Hf7SnO16 (P1) by hybrid DFT (HSE06) → calculated energy gap including spin-orbit interaction 5.04 eV
LiAlTi2O6 (No. 146), (10-11) surface plane by DFT (r2SCAN) → surface energy σ 1.5 J/m^2
MoTe (No. 176) by DFT (r2SCAN) → density 4.24 g/cm³, energy above the convex hull of competing phases 14 meV atom⁻¹, cohesive energy per atom 4.21 eV/atom
TlLaMo2O8 (No. 82), (101) surface plane by DFT (r2SCAN) → surface energy σ 0.5 J/m^2
Mn3AlI7 (R-3) by r2SCAN+U+rVV10 → formation enthalpy -0.6 eV/atom
NiPtO3 (R-3) by r2SCAN+U → bulk modulus 203 GPa
Sm5NiBi2 (Pbam), (210) surface, no spin by DFT (r2SCAN) → surface energy σ 0.9 J/m^2
CrAs (No. 194), (10-10) surface plane by DFT (r2SCAN) → surface energy σ 1.4 J/m^2
ErNiGe3 (No. 65) by DFT (r2SCAN) → volume 18 A^3/atom
Re8Al9Ge7 (No. 99) by DFT (r2SCAN) → magnetic moment 0.0 μB/atom
Ga2HfSe2S2 (No. 164) by DFT (r2SCAN) → density 5.18 g/cm³, energy above the convex hull of competing phases 6 meV atom⁻¹, cohesive energy per atom 4.45 eV/atom
BiSe2 (No. 12) by DFT (r2SCAN) → electronic dielectric permittivity εel (r2SCAN meta-GGA) 14.89
CaCu5-type LaNi5 (No. 191), (21-31) surface plane by DFT (r2SCAN) → surface energy σ 1.9 J/m^2
Ta4Nb3Te14 (No. 12) by r2SCAN+rVV10 → density 8.25 g/cm³, energy above the convex hull of competing phases -3 meV atom⁻¹, cohesive energy per atom 4.71 eV/atom, electronic density of states at the Fermi level N(EF) 0.37 per eV per atom
SrBi2O4 (No. 139) by r2SCANh → magnetic moment 0.0 μB/atom
Y12Co4H (No. 1) by DFT (r2SCAN) → formation enthalpy -0.1 eV/atom